Computed values

We ran r2SCAN+rVV10 on hexagonal WReTe$_{4}$ (space group P-6m2) (SL with (m, n) = (1, 1)) and found that its electronic DOS in a window of about ±0.4 eV centered on the Fermi energy is 0.300 states/eV per atom, its spin polarisation near the Fermi level is 53.00 % and its maximum local spin moment is 0.979 μB.
We ran PET-OMat-S (machine-learned potential) on trigonal PbSnZr$_{6}$ (space group P-3m1) (SL with (m, n) = (2, 2)) and found that its formation enthalpy is -0.26 eV atom⁻¹.
When monoclinic ordered Na$_{0.5}$Li$_{0.5}$TiS$_{2}$ (space group P2/m) (SL with (m, n) = (1, 1)) is calculated with DFT-LDA (remark: doubtful: it includes the strain energy of another functional's geometry), the formation enthalpy is -1.54 eV atom⁻¹.
When tetragonal Ir$_{4}$W (space group I4/m) is calculated with PET-OMat-S (machine-learned potential), the formation enthalpy is -0.19 eV atom⁻¹.
When ordered TiI₂.₅Br₀.₅ (space group Amm2, no. 38) is calculated with rev-vdW-DF2+SOC, the computed bandgap energy is 0.00 eV.
When trigonal ordered AgAl$_{0.5}$Ga$_{0.5}$S$_{2}$ (space group P3m1) (SL with (m, n) = (1, 1)) is calculated with DFT (PBEsol), the stiffness matrix element C33 is 194.9 GPa, the stiffness matrix element C44 is 20.76 GPa, the Hill-averaged Poisson ratio is 0.339, the longitudinal acoustic velocity (polycrystalline average) is 5.039 km s⁻¹, the speed of sound (shear waves, polycrystal) is 2.485 km s⁻¹ and the elastic-constant Debye temperature T$_{D}$ is 316.3 K.
When tetragonal ordered Sr$_{0.5}$Ca$_{0.5}$TiO$_{3}$ (space group P4/mmm) (SL with (m, n) = (1, 1)) is calculated with DD-r2SCANH, the E$_{onset}$ (α = 10 μm⁻¹) is 4.379 eV, the R(589 nm) is 14.81 %, the refractive index at 589 nm is 2.251, the optical extinction coefficient at a wavelength of 589 nm is 0.000, the refractive index at 193 nm is 2.108 and the optical extinction coefficient at a wavelength of 193 nm is 1.673.
We ran DFT-LDA on Li₂YAg (space group F4̄3m, no. 216) and found that its electronic DOS in a window of about ±0.4 eV centered on the Fermi energy is 0.952 states/eV per atom.
We ran DFT (PBEsol) on cubic Co$_{8}$N (space group Fm-3m) and found that its total magnetic moment per atom is 1.22 Bohr magnetons per atom.
When orthorhombic InS (space group Pnnm) is calculated with vdW-DF3-opt1 (remark: doubtful: it relaxed to a cell whose proportions differ from the given one's by over 8%), the average electron effective mass is 0.24 m_e. Experiment gives it an electron mass of 0.4 m_e (orthorhombic).
We ran MS1 on ScAlTe3 (space group Imm2) (1 + 1 superlattice) (remark: doubtful) and found that its directional harmonic mean hole mass ⟨1/m$_{h}$*⟩⁻¹ is 4.776 m_e.
We ran evGW@r2SCAN on cubic ordered Mg$_{0.75}$Zn$_{0.25}$S (space group P-43m) and found that its computed bandgap energy is 5.25 eV.
We ran DFT (PBEsol) on rhombohedral InSc$_{3}$S$_{6}$ (space group R3) and found that its computed bandgap energy is 1.32 eV.
When Ru3Co2Cu (space group P3m1) is calculated with HSE06 hybrid DFT, the electronic DOS in a window of about ±0.4 eV centered on the Fermi energy is 0.449 states/eV per atom, the spin polarisation near the Fermi level is -2.65 % and the maximum local spin moment is 2.198 μB.
We ran r2SCAN meta-GGA on orthorhombic Ga$_{3}$AgAsPSe$_{2}$ (space group Pmm2) (SL with (m, n) = (3, 3)) and found that its formation enthalpy is -0.49 eV atom⁻¹.
We ran OFR2 on orthorhombic ordered TaMo$_{1.5}$W$_{1.5}$ (space group Pmmm) (SL with (m, n) = (1, 1)) (remark: doubtful: it includes the strain energy of another functional's geometry) and found that its formation enthalpy is -0.10 eV atom⁻¹.